Calculated properties

r2SCAN+rVV10 predicts that CsNbBr3 (No. 194) has a density of 4.95 g/cm³, an energy above competing phases of 58 meV/atom and a cohesive energy of 3.80 eV/atom.
HSE06 gives Ag2MgO2 (P41212) a calculated band gap of 1.79 eV.
r2SCAN gives Sr2Cu3Au (No. 191) a shear modulus of 23.3 GPa and a Young's modulus of 61.2 GPa.
PBE predicts that L21 Ni2TiGa has a bulk modulus of 167 GPa.
r2SCAN+rVV10 gives BiZnO2I (P4mm) a volume of 20.4 Å³/atom.
r2SCAN+rVV10 fit to orders, mean field predicts that Co5S4Br2 (No. 115) (transition: Néel) has a mean-field Néel temperature by the fit to orders of 587 K.
r2SCAN gives ZrMnSi (No. 189) a formation energy of -0.76 eV/atom.
r2SCAN linear response, Monte Carlo gives rock-salt CoO a Néel temperature by linear response of 420 K. In the lab, CoO (Fm-3m) shows a Néel temperature of 291 K (cubic).